{"formula": "Hf5C2Ge2Sn", "sg": "R3m", "xc": "DFT-HSE06", "electronic DOS in a window of about ±0.2 eV centered on the Fermi energy [states/eV per atom]": 0.357}
{"formula": "RuPd2NiGe2", "sg": "P-4m2", "case": "uniaxial strain ε = +1.5% along [001]", "xc": "DFT-HSE06", "electronic DOS in a window of about ±0.2 eV centered on the Fermi energy [states/eV per atom]": 0.461}
{"formula": "L12 Pt3Cu", "xc": "DFT (LDA)", "electronic DOS in a window of about ±0.2 eV centered on the Fermi energy [states/eV per atom]": 0.888}
{"formula": "Pd3TeS3Se2", "sg": "P3m1", "case": "lattice parameters set to Pt3TeS3Se2 values", "xc": "r2SCAN+D3(BJ)", "electronic DOS in a window of about ±0.2 eV centered on the Fermi energy [states/eV per atom]": 0.319}